Simulation summary

Formula & Space group & Case & Method & Result \\
\hline
InNi$_6$Sb & P-6m2, no. 187 & - & GGA-PBEsol & frequency of the lowest Γ-point optical mode (negative values denote imaginary frequencies) 101.5 cm^-1; phonon contribution to the basal-plane electrical resistivity at 300 K 18.21 μΩ cm; phonon-limited resistivity along the c axis at 300 K 8.541 μΩ cm; electron-phonon mass enhancement parameter λ 0.163; electron MFP at 300 K 11.02 nm \\
Al$_2$Pd & Fm-3m, no. 225 & strained +6.75% in shear between [110] and [001] & HSE06 hybrid DFT & computed electronic band gap 0.00 eV \\